oP10-CrB₄, (001) facet, thickness t = 5.7 Å | HSE | theoretical band gap: 0.00 eV
triclinic As1 Fe4 O11 P1 (space group P1) | TM (remark: not the ground state; doubtful: it includes the strain energy of another functional's geometry) | E_mix (ref. Fe₄As₂O₁₁ and Fe₄P₂O₁₁, both P1̄): 3.886 meV per atom